HSE06-D3(BJ)//r2SCAN+rVV10 gives the reaction Zr* + F* + H2O(g) → Zr(OH)* + HF(g) at the added Zr atom (originally bonded to 6 F) on β-ZrF4(100) bearing one additional ZrF4 unit (1.54 nm² supercell) (remark: not checked against measurements) a reaction energy of the ligand's uptake of 0.33 eV.